Simulation summary

Compound  Space group  Functional  Result
Au1 Ni1 Sb1 Sn1  P3m1  MACE-MPA-0 (machine-learned potential)  shear modulus (Hill average) 31.25 GPa; Young's modulus (Hill average) 83.82 GPa; elastic constant C11 127.2 GPa; elastic constant C12 75.25 GPa; elastic constant C13 58.06 GPa; elastic constant C33 153.8 GPa
Ba1 Cu1 Sn3  I4mm  DFT-r2SCAN  highest zone-centre vibration of the computed cell 165.4 cm⁻¹